Compound, Space group, Case, Theory, Remark, E_vac − E_F [eV]
LaCoNiP2, -, "(100) film, about 8 Å thick", BLYP, -, 3.15
Ni₃CoFe, "R3m, no. 160", "(112̄0) face, t_film = 4.9 Å", r²SCAN, -, 4.36
MoWZn₂N₄, "P6̄m2, no. 187", "(112̄0) face, t_film = 5.8 Å", HSE06, "doubtful: the run may have ended in a false, metastable or unconverged electronic or spin state", 3.92
SrZn2InGa, I4mm, "(100) surface, 4.4 Å film", HSE12s, -, 3.42